Computed values

crystal; space group; case; theory; remark; result
monoclinic KHO; P2₁/c, #14; neutral Cu interstitial defect (Cuᵢ), 24-atom simulation cell; HSE06; -; maximum displacement of a host atom from its unrelaxed position 2.391 Å
orthorhombic LaPt₃Al₂ (110); Cmcm, #63; film 12.7 angstroms in thickness; rev-vdW-DF2; doubtful: it includes the strain energy of another functional's geometry; surface energy 1.7 J m-2
monoclinic Sr₂AlBiO₆; P2₁/c, #14; neutral Bi vacancy defect (Vac_Bi), 40-atom simulation cell; r2SCAN; doubtful: two programs disagree under PBEsol; computed largest gap near EF 0.558 eV
hexagonal niobium diselenide; P6₃/mmc, #194; W substituting for Nb (W_Nb) (site 1 of 2), x_W = 25%; LDA; -; N(E) within ~0.4 eV of EF 0.538 states/eV per atom
tetragonal TaNbW₂Ru₄Co₈; I4mm, #107; -; r2SCAN; -; "mass density 12.60 g cm⁻³; mean nearest-neighbour distance 2.549 Å; a-axis lattice constant 5.224 Å; cell parameter along the c axis 14.66 Å; average distance from Ta to its 12 nearest neighbors 2.626 Å; average distance from Nb to its 12 nearest neighbors 2.625 Å"
tetragonal Ta₅Ru; P4/mmm, #123; Mn substituting for Ru (Mn_Ru), 1 out of 4; r2SCAN; -; "a-axis lattice constant 3.212 Å; cell parameter along the c axis 9.929 Å; average nearest-neighbor distance at the 8-coordinate dopant site 2.733 Å; ΔV/V (per-atom volumes) -0.553 %"
La2Pd6Al; P-3m1; (10-10) surface, 19.8 Å film; HSE12s; -; N(E) within ~0.2 eV of EF 0.294 states/eV per atom
cubic TiV₂Ir; F4̄3m, #216; -; PBEsol; -; N(E) within ~0.4 eV of EF 0.808 states/eV per atom
trigonal Li₂Nb₂Se₃S (112̄0); P3m1, #156; film 5.2 angstroms in thickness; r²SCAN+D3(BJ)-ATM; -; valence band maximum below the vacuum level 4.6 eV
orthorhombic LaPt; Cmcm, #63; neutral La antisite on the Pt site (La_Pt), 24-atom simulation cell; OFR2; -; N(E) within ~0.4 eV of EF 0.781 states/eV per atom
tetragonal Ru₄Zn₂SnGe; P4/mmm, #123; Mg substituting for Sn (Mg_Sn), 1 out of 4; PBEsol+DMFT; -; "largest paramagnetic-state d-shell local moment at long times 0.210 μ_B; maximum equal-time d-shell moment 1.444 μ_B"
trigonal Co₃Ni₅Cu₂; P3m1, #156; -; PBEsol+DMFT; -; "largest paramagnetic-state d-shell local moment at long times 0.965 μ_B; maximum equal-time d-shell moment 1.663 μ_B"